{"formula": "clean anatase TiO₂(101)", "case": "surface Ti atom (bonded to 5 O, and to N of the adsorbate; 0.6 Å below the adsorbate-free surface's top heavy atom) beside intact adsorbed SiMe3(NMe2), at a coverage of 0.86/nm²", "xc": "r2SCAN ΔSCF on r2SCAN+rVV10 geometries", "remark": "its lab check passed, but had no case like this; less sure, as electrons probably drifted into a level that the hole pulls down; less sure for a transition metal in a compound", "core-level Ti 2p3/2 binding-energy shift (relative to the substrate's own line) [eV]": -0.06, "final-state (screening) part of the Ti 2p3/2 shift (relative to the substrate's own line) [eV]": 0.01}
{"formula": "clean C54-TiSi₂(001)", "case": "surface Ti atom (bonded to 8 Si, and to F of the adsorbate; level with the adsorbate-free surface's top heavy atom) beside intact adsorbed CH3F, at a coverage of 0.64/nm²", "xc": "r2SCAN ΔSCF on r2SCAN+rVV10 geometries", "remark": "its lab check passed, but had no case like this; the thin slab distorts; the surface is metastable, as it has a lower form", "core-level Ti 2p3/2 binding-energy shift (relative to the substrate's own line) [eV]": 0.63, "initial-state part of the Ti 2p3/2 shift (relative to the substrate's own line) [eV]": 1.01, "final-state (screening) part of the Ti 2p3/2 shift (relative to the substrate's own line) [eV]": -0.38}
{"formula": "bare TiN(100)", "case": "surface Ti atom (bonded to 5 N, and to F of the adsorbate; 0.1 Å below the adsorbate-free surface's top heavy atom) beside intact adsorbed CF3, coverage 0.86 per nm²", "xc": "r2SCAN ΔSCF on r2SCAN+rVV10 geometries", "remark": "its lab check passed, but had no case like this", "core-level Ti 2p3/2 binding-energy shift (relative to the substrate's own line) [eV]": 0.25, "initial-state part of the Ti 2p3/2 shift (relative to the substrate's own line) [eV]": 0.37, "final-state (screening) part of the Ti 2p3/2 shift (relative to the substrate's own line) [eV]": -0.12}
{"formula": "bare Pd(111)", "case": "Ti atom (in Cl3Ti; bonded to 3 Cl, and to 3 Pd of the surface) of the adsorbed product of the step TiCl4 → TiCl3* + Cl*, coverage 0.95 per nm²", "xc": "RPBE ΔSCF on r2SCAN+rVV10 geometries", "remark": "not checked against measurements; the product may have lower forms; less sure for a transition metal in a compound", "core-level Ti 2p3/2 binding-energy shift (relative to Ti bonded to 4 Cl in gaseous TiCl4, after adding the adsorbate-free surface's work function) [eV]": -4.34}
{"formula": "AlN(0001), with three F for every four top Al atoms", "case": "Ti atom (bonded to 4 Cl, and to 2 F of the surface) of intact adsorbed TiCl4, coverage 1.00 per nm²", "xc": "PBEsol ΔSCF on r2SCAN+rVV10 geometries", "remark": "not checked against measurements; the slab has an unscreened polarization field; a bond of the surface opens; less sure, as electrons probably drifted into a level that the hole pulls down; less sure for a transition metal in a compound", "core-level Ti 2p3/2 binding-energy shift (relative to Ti bonded to 4 Cl in gaseous TiCl4) [eV]": -0.12}
{"formula": "bare W(110) surface", "case": "Ti atom (in I3Ti; bonded to 3 I, and to 4 W of the surface) of reacted TiI4 (split into I3Ti (on W) and I (on W)), at a coverage of 0.88/nm²", "xc": "PBEsol ΔSCF on r2SCAN+rVV10 geometries", "remark": "not checked against measurements; other products may be lower; less sure for a transition metal in a compound", "core-level Ti 2p3/2 binding-energy shift (relative to Ti bonded to 4 I in gaseous titanium tetraiodide, after adding the adsorbate-free surface's work function) [eV]": -3.83}
{"formula": "amorphous InGaZnO₄ with 6.9 OH groups/nm²", "case": "Ti atom (in Cl2HOTi; bonded to O and 2 Cl, and to 2 O of the surface) of the adsorbed product of the step O-TiCl3* + H2O → O-TiCl2(OH)* + HCl (earlier: TiCl4 binds at O-H and loses Cl as HCl), at a coverage of 0.86/nm²", "xc": "r2SCAN ΔSCF on r2SCAN+rVV10 geometries", "remark": "not checked against measurements; one small patch, and a learned potential made the glass; the surface is metastable, as it has a lower form; the product may have lower forms; less sure, as electrons probably drifted into a level that the hole pulls down; less sure for a transition metal in a compound", "core-level Ti 2p3/2 binding-energy shift (relative to Ti bonded to 4 Cl in gaseous TiCl4) [eV]": -2.21, "final-state (screening) part of the Ti 2p3/2 shift (relative to Ti bonded to 4 Cl in gaseous TiCl4) [eV]": -1.04}
{"formula": "hydroxylated β-Ga₂O₃(010) surface with 5.8 terminal and 5.8 bridging OH groups per nm²", "case": "Ti atom (in Cl3Ti; bonded to 3 Cl, and to 3 O of the surface) of the adsorbed product of the step O-H* + TiCl4 → O-TiCl3* + HCl, at a coverage of 0.73/nm²", "xc": "r2SCAN ΔSCF on r2SCAN+rVV10 geometries", "remark": "not checked against measurements; the product may have lower forms; less sure, as electrons probably drifted into a level that the hole pulls down; less sure for a transition metal in a compound", "core-level Ti 2p3/2 binding-energy shift (relative to Ti bonded to 4 Cl in gaseous TiCl4) [eV]": -1.54, "final-state (screening) part of the Ti 2p3/2 shift (relative to Ti bonded to 4 Cl in gaseous TiCl4) [eV]": -1.46}
{"formula": "Ge(100)-(2×1) with one OH and one H coadsorbed on each dimer in a non-alternating arrangement along the row", "case": "Ti atom (in Cl3Ti; bonded to 3 Cl, and to O of the surface) of the adsorbed product of the step O-H* + TiCl4 → O-TiCl3* + HCl, at a coverage of 0.78/nm²", "xc": "HSE06 ΔSCF on r2SCAN+rVV10 geometries", "remark": "not checked against measurements; the product may have lower forms; less sure, as electrons probably drifted into a level that the hole pulls down; less sure for a transition metal in a compound", "core-level Ti 2p3/2 binding-energy shift (relative to Ti bonded to 4 Cl in gaseous TiCl4) [eV]": -3.05}
{"formula": "bare (100)-oriented silicon surface with asymmetric dimers in a primitive (2×2) pattern", "case": "Ti atom (in C6H18N3Ti; bonded to 3 N, and to Si of the surface) of the adsorbed product of the step Ti(NMe2)4 → Ti(NMe2)3* + NMe2*, at a coverage of 0.85/nm²", "xc": "HSE06 ΔSCF on r2SCAN+rVV10 geometries", "remark": "not checked against measurements; the product may have lower forms; less sure, as electrons probably drifted into a level that the hole pulls down; less sure for a transition metal in a compound", "core-level Ti 2p3/2 binding-energy shift (relative to Ti bonded to 4 N in gaseous Ti(NMe2)4) [eV]": -0.07}